Computed values

- calcium metavanadate (C2/m), lattice parameters and atomic positions from r2SCAN+rVV10: r2SCAN meta-GGA electronic permittivity 3.93
- layered perovskite neodymium dititanate: r2SCANh electronic permittivity 4.79